Simulation summary

We ran r2SCAN on substitutional F at the O site in low-density amorphous InGaZnO4 (ρ = 5.24 g/cm³) (charge -1, as a fluoride ion, with two electrons trapped near it, with F bonded to Ga at 1.86 Å, Zn at 2.34 Å) (remark: a learned potential made the glass) and found that its highest harmonic vibrational frequency of the defect atoms (host fixed) is 447 cm-1 and its Bader charge on that F atom is -0.78 e.
When substitutional F on the O site in amorphous Ga-Zn-O (Ga:Zn = 1:5) (charge +1, as a fluoride ion, with F bonded to Ga at 1.92 Å, Zn at 2.32 Å, Zn at 2.34 Å, Zn at 2.42 Å) is calculated with r2SCAN (remark: a learned potential made the glass), the highest harmonic vibrational frequency of the defect atoms (host fixed) is 387 cm-1 and the Bader charge on that F atom is -0.81 e.
We ran r2SCAN on Cl at an interstitial site in amorphous In-Ga-Zn oxide (In:Ga:Zn = 2:3:1 at. ratio) (charge -1, as a chloride ion, with Cl bonded to In at 2.47 Å, In at 2.67 Å) (remark: a learned potential made the glass) and found that its highest harmonic vibrational frequency of the defect atoms (host fixed) is 274 cm-1 and its Bader charge on that Cl atom is -0.65 e.
We ran r2SCAN on substitutional F on the O site in amorphous Ga-Zn-O (Ga:Zn = 2:1) (charge state +1, fluoride ion, F–Ga bond lengths 1.89 and 1.95 Å) (remark: a learned potential made the glass) and found that its highest harmonic vibrational frequency of the defect atoms (host fixed) is 455 cm-1 and its Bader charge on that F atom is -0.77 e.